Computed values

compound & space group & method & incompressibility [GPa] \\
\hline
Nb$_2$TaTi & F$\bar{4}$3m & r2SCAN & 166 \\
ReMnNb$_{10}$ & I4/mmm & PBEsol & 203 \\
Cu$_3$AsSe$_3$S & R3m & PET-OMat-S (machine-learned potential) & 66 \\
VNi5 & C2/m & PET-OMat-S (machine-learned potential) & 201 \\